Simulation summary

Compound  Method  Remark  Result
I-42d CdSnP2(100)/F-43m BeTe(100) heterojunction, lattice match 2  r2SCAN+rVV10  not checked against measurements  hole barrier from CdSnP2 into BeTe -0.52 eV; electron barrier from BeTe into CdSnP2 -1.72 eV
Pnma BaCO3(001)/R3m MoS2(0001) heterojunction  r2SCAN+rVV10 with HSE06 band edges  -  hole barrier from BaCO3 into MoS2 -0.30 eV; electron barrier from MoS2 into BaCO3 4.56 eV
Fd-3m ZnAl2S4(110)/P4mm BaTiO3(110) heterojunction  r2SCAN+rVV10 with HSE06 band edges  -  hole barrier from ZnAl2S4 into BaTiO3 0.72 eV; electron barrier from BaTiO3 into ZnAl2S4 0.84 eV
P6322 BaAl2O4(0001) on P21/m HfSe3(001)  r2SCAN+rVV10 with HSE06 band edges  -  hole barrier from BaAl2O4 into HfSe3 -1.13 eV; electron barrier from HfSe3 into BaAl2O4 3.68 eV